a RuW gate on a-HfO2 was studied in r²SCAN (remark: a learned potential made the glass; this method failed a lab check: effective work function on HfO₂), where its EWF equals 4.09 eV. Hf3Al on amorphous HfSiO4 was studied in r²SCAN (remark: a learned potential made the glass; this method failed a lab check: effective work function on HfO₂), where its EWF equals 3.94 eV. an AlIr gate on a-Al2O3 was studied in r²SCAN (remark: a learned potential made the glass; this method failed a lab check: effective work function on HfO₂), where its EWF equals 4.17 eV. Within r²SCAN, a Tl3Pt gate on a-SiO2 (remark: a learned potential made the glass) is found to have an EWF of 3.73 eV, a work function of the metal surface exposed by separating the interface of 3.60 eV and an unrelaxed work of separation of 0.138 J/m². Within r²SCAN, a Zr3Hf gate on a-ZrO2 (remark: a learned potential made the glass; this method failed a lab check: effective work function on HfO₂) is found to have an EWF of 3.71 eV. Within r²SCAN, a WSi3 gate on a-ZrO2 (remark: a learned potential made the glass; this method failed a lab check: effective work function on HfO₂) is found to have an EWF of 3.94 eV. Within r²SCAN, Sb3W on amorphous HfSiO4 (remark: a learned potential made the glass; this method failed a lab check: effective work function on HfO₂) is found to have an EWF of 4.66 eV. Within r²SCAN, a NbRu gate on a-SiO2 (remark: a learned potential made the glass) is found to have an EWF of 4.11 eV, a work function of the metal surface exposed by separating the interface of 3.99 eV and an unrelaxed work of separation of 1.67 J/m².